Calculated properties

| Crystal | Case | Method | Interatomic distance d_Li–O from the defect Li, averaged over 2 adjacent O atoms [angstrom] |
|---|---|---|---|
| monoclinic hafnium oxide | Li at an interstitial site (Liᵢ), charge +1, C1 symmetry | PBEsol at r2SCAN's lattice | 1.837 |